DFT results

| formula | theory | remark | computed Eg [eV] | highest occupied eigenvalue relative to the bulk VBM [eV] | lowest unoccupied state relative to the bulk CB minimum [eV] |
|---|---|---|---|---|---|
| the Σ51 (117)[1-10] symmetric tilt grain boundary in diamond-cubic Si | HSE06 hybrid DFT | from thin grains and few k-points, so it can be tenths of an eV off; may depend on the cell's size | 1.43 | -0.20 | 0.10 |